DFT results

* ordered In₀.₂₅Al₀.₇₅N (space group Cm, No. 8): r2SCAN meta-GGA bulk modulus K 191 GPa
* ordered BiTe₀.₅S₂.₅ (space group Cmcm, No. 63): r2SCAN+rVV10 E_exfol 25.0 meV/Å², non-dispersion part of the exfoliation energy 13.82 meV/Å²
* Sc₂C (space group R3̄m, No. 166), (101̄7) facet: r2SCAN meta-GGA work function φ 3.08 eV
* Ir₂Ga (space group Pnma, No. 62): r2SCANh heat of formation -0.28 eV/atom
* Tl2ZnSnTe4 (space group I-42m), (321) surface: r2SCAN meta-GGA surface formation energy 0.25 J/m2
* SrPd₂In₅ (space group Immm, No. 71), neutral vacant Sr site (Va_Sr): r2SCAN meta-GGA ΔM_tot per vacancy 0.00 Bohr magnetons
* CuIn₃₁Te₁₆S₃₂ (space group Cm, No. 8): r2SCAN+rVV10 (remark: the magnetic order is undecided) magnetic moment per atom 0.03 μ_B/atom
* Sr₂Au₆Si₃ (space group R3̄c, No. 167): r2SCAN meta-GGA mass density 11.04 g/cm3, energy relative to the most stable decomposition products 83 meV per atom, cohesive energy of the solid 3.93 eV/atom, total DOS at the Fermi energy 0.41 per eV per atom
* CuAlOS (space group P4/nmm, No. 129): r2SCAN meta-GGA bulk modulus K 129 GPa
* ordered CdSe₀.₅S₀.₅ (space group P4̄m2, No. 115): r2SCAN meta-GGA magnetic moment per atom 0.00 μ_B/atom
* Ga2SbP (space group I-42d): r2SCANh calculated smallest direct gap 1.77 eV, mass density 5.06 g/cm3, energy relative to the most stable decomposition products 39 meV per atom
* Ti₃Se₄ (space group C2/m, No. 12): r2SCAN+rVV10 (remark: the magnetic order is undecided) maximum magnetic moment on an individual atom 0.73 Bohr magnetons, saturation magnetic polarisation Js 0.00 T, abs((N_↑ − N_↓)/(N_↑ + N_↓)) at EF 0.00 %